DFT results

At the r²SCAN+rVV10 level, Cu3 cluster adsorbed on Si(111) with 1 ML H (H to top Si atom ratio of 1:1) (no chemical reaction with the support) (remark: this method missed its lab check; rests on an intact structure that is metastable against reacting with the surface) shows an energy of the heaped or upright form less the flat-lying form of -0.09 eV.
At the r²SCAN+rVV10 level, wurtzite-type AlN with lutetium substituted on 41.7% of the cation sites (stress-free, one Al$_{28}$Lu$_{20}$N$_{48}$ SQS, most favourable unconstrained ferroelectric reversal path identified in a cell of 48 f.u.) (remark: not checked against measurements) shows a ferroelectric switching barrier of 52.0 meV per formula unit.
At the CCSD(T)//ωB97X-D3(BJ) level, the gas-phase dissociative electron attachment e⁻ + SiI(OMe)2 → SiI(OMe)⁻ + OCH3 (remark: not checked against measurements) shows a minimum energy thermochemically required for the reaction at 0 K of 2.14 eV.
At the r²SCAN level, an H atom (neighbours In at 1.94 Å (which has 4 O), In at 1.97 Å (5 O), In at 2.18 Å (4 O); nearest O at 2.46 and 2.47 Å) at an O vacancy holding one H (charge -1; as H on metal; the missing O was bonded to 3 In and 1 Zn; nearest metals In at 1.7 Å, Zn at 2.0 Å, In at 2.5 Å, In at 2.7 Å and In at 2.8 Å) in low-density a-InGaZnO$_4$ model with ρ = 5.53 g·cm⁻³ (remark: such values missed their lab check, which had only other elements; a learned potential made the glass; it may ionize in a larger cell; metals trap two of the electrons, and in HSE06 such forms are almost never as stable as charge +1; the sign means little, as η is near 1) shows a quadrupolar coupling C_Q(²H) of 0.023 MHz and a η (EFG) of 0.92.
According to r²SCAN+rVV10//rev-vdW-DF2, CO$_2$ adsorbed on the Ru(0001) surface precovered with 9.8 × 10^14 CO/cm² (1.02 nm² of surface per periodic cell) (remark: the same calculation in rev-vdW-DF2 missed its lab check on clean surfaces; it binds differently on the clean surface) has a change in adsorbate binding energy from the clean surface (positive = weakened, negative = strengthened) of 0.09 eV.
At the r²SCAN-D4//ωB97X-D3(BJ) level, the addition channel of the gas-phase RuOF$_4$ + NH$_3$ reaction leading to Ru(NH$_2$)(OH)F$_4$ (remark: not checked against measurements; spin-contaminated) shows a singlet TS enthalpy relative to isolated reactants (T = 298 K) of 92.4 kJ mol⁻¹.
At the r²SCAN + harmonic transition-state theory level, interstitial F diffusion in copper dialuminide (CuAl$_2$) (space group I4/mcm) (fastest direction: [001], at 1 bar HF and 1 bar H$_2$, dilute limit, compound formation neglected) (remark: not checked against measurements) shows a log₁₀[Φ/(atoms m⁻¹ s⁻¹)] at 800 °C of 18.5.
According to optB88-vdW//rev-vdW-DF2, Co(0001) slab with an Al(CH$_3$) adsorbate layer (0.85 nm² of surface per periodic cell) (remark: not checked against measurements; the surface itself rearranges; at best metastable in rev-vdW-DF2; a forced packing, past saturation) has an average formation energy per adsorbate with respect to solid Al, CH$_4$ gas and H$_2$ gas, 12.9 adsorbates/nm² of 0.34 eV.
According to r²SCAN, an In atom (bonded to 5 O; 3.83 Å from the defect) at an O vacancy holding one H (charge +1; as H on metal; the missing O was bonded to 3 In; nearest metals In at 2.0 Å, In at 2.5 Å, Zn at 2.8 Å, In at 2.9 Å and In at 3.3 Å) in amorphous InGaZnO_x (In/Ga/Zn molar ratio 4/2/3) (remark: not checked against measurements; a learned potential made the glass; without the cell's charged background, about 0.2 eV higher per unit of positive charge; with the core hole its sign may differ) has an initial-state ΔBE(In 1s) vs. the In mean in the defect-free film of 0.16 eV and an initial-state ΔBE(In 1s) vs. the same atom without the defect of -0.06 eV.
At the r²SCAN level, an H on metal at an O vacancy holding one H (charge +1) in glassy In$_2$O$_3$ (remark: such values missed their lab check, which had only other elements; a learned potential made the glass; some sites include a lasting rearrangement of the glass) shows an unsigned quadrupolar coupling C_Q of the ²H nucleus, average of 12 sites of 0.045 MHz, a ²H quadrupole coupling e²qQ/h (C_Q), smallest magnitude among 12 sites of 0.026 MHz, a ²H C_Q magnitude (max. of 12 sites) of 0.065 MHz and a standard deviation (1σ) of the magnitude of the ²H quadrupolar coupling constant C_Q over 12 sites of 0.011 MHz.
At the one-shot HSE06 on r²SCAN+rVV10 orbitals and geometries level, a freestanding anatase (I41/amd) TiO$_2$ (112) slab with 6 cation layers (29 Å² surface cell, 3 H$_2$O added to each of the top and bottom faces) (remark: this method missed its lab check; some molecules are loosely bound and turn easily; sensitive to the arrangement of H; the k-mesh can miss a band edge) shows an E$_{vac}$ − E$_{VBM}$(bulk) averaged over both surfaces of 7.76 eV.
At the ωB97M-V//ωB97X-D3(BJ) level, the dissociation of rearranged CoOCl$_2$⁺ into CoOCl and Cl⁺ in the gas phase (remark: not checked against measurements; the double hybrid and the other functionals disagree; unsure, as CCSD(T) disagrees) shows a fragmentation energy at 0 K of 4.20 eV.